Simulation summary

Q: What does mBJ give for In$_{2}$GaAlN$_{4}$ in Pc?
A: The calculated smallest direct gap is 1.936 eV.

Q: What does AM05 give for In$_{2}$AlP$_{2}$As in P3m1 ((0001) in-plane biaxial strain of +1.5%)?
A: The calculated smallest direct gap is 0.614 eV.